With DFT-LDA, we obtain for a (100)-oriented surface of zinc(II) oxide (space group P42/mnm) (8.3 Å thick film) an avg. NN distance r_NN of 1.868 Å, a slab thickness d between the centres of the outermost atoms of 6.029 Å and a shortest interatomic distance d_min of 1.827 Å.